Calculated properties

Q: What does r²SCAN+rVV10 give for a Rh(Ir) center (next to 6 Al, 4 Ir, 2 Ru and 2 Ti) in Al4 Ir3 Ru3 Ti2 in Imm2, No. 44 (1 in every 6 substituted)?
A: The density of states within about 0.4 eV of the Fermi level is 0.251 states/eV per atom.

Task: estimate the HSE06 result for a Sn(Cu) center in Cu2 S3 Si1 in Cmc21, No. 36 (1 in every 12 substituted).
Answer: substitution energy 2.79 eV

Task: estimate the r2SCAN result for the (010) surface plane of Ga1 P1 Rb1 in C2/m, No. 12 (4.0 Å thick).
Answer: ionization energy 2.21 eV

Task: estimate the r2SCAN result for Sn substituting for Al (site 1 of 2) in TiNbAl2 in I-4m2 (1 in 18).
Answer: lattice constant a 3.884 Å, lattice constant c 8.810 Å, mean distance from the doped site to its 12 nearest neighbours 2.919 Å and change in volume per atom 1.010 %

Task: estimate the r2SCAN result for a neutral Se(Te) center (site 3 of 3) in Mo3 Se5 Te3 W1 in Pm, No. 6 (supercell size: 24 atoms).
Answer: calculated widest gap near the Fermi level 0.907 eV and calculated gap between filled and empty levels 0.907 eV

Q: What does r2SCAN give for the (001) surface plane of In2 La1 Pd1 in Cmcm, No. 63 (18.7 Å thick)?
A: The mean distance to the nearest neighbour is 2.871 Å, the distance between the film's outermost nuclei is 17.71 Å and the shortest distance between two atoms is 2.762 Å.

Task: estimate the LDA result for Si substituting for C in Y2CS in P63/mmc (1 in 8) (remark: doubtful: it includes the strain energy of another functional's geometry).
Answer: substitution energy 0.82 eV

Q: What does BEEF-vdW give for a Hf(Sc) center (8-fold site) in Co1 Ir1 Ni2 Sc4 in R-3m, No. 166 (1 in every 16 substituted)?
A: The density of states within about 0.4 eV of the Fermi level is 0.658 states/eV per atom.

Q: What does PBEsol+DMFT give for the (0001) surface of Fe3Co4Ge2 in P-3m1 (14.8 Å film)?
A: The largest lasting moment of a d shell in the paramagnet is 2.684 μB and the largest instantaneous moment of a d shell is 2.818 μB.

Task: estimate the HSE06 result for a vanadium dopant on a niobium site in a sheet of Br2 Nb1 O1 (1 in every 8 substituted).
Answer: lattice constant a 3.879 Å, lattice constant b 6.990 Å, height between the outermost atoms 4.181 Å, mean distance from the doped site to its 2 nearest neighbours 1.848 Å and change in area per atom -0.782 %

Q: What does HSE06 give for a neutral As vacancy (next to 4 Ga and 2 In) in In4Ga3As2Sb5 in P1 (28-atom cell, from the pure elements) (remark: doubtful: it includes the strain energy of another functional's geometry)?
A: The formation energy is 0.35 eV.

Task: estimate the r2SCAN result for Al1 In5 N6 Zr12 in P-62m, No. 189.
Answer: density 7.117 g/cm³, mean distance to the nearest neighbour 2.478 Å, lattice constant a 5.681 Å, lattice constant c 14.86 Å, mean distance from In to its 12 nearest neighbours 3.193 Å and mean distance from Al to its 12 nearest neighbours 3.173 Å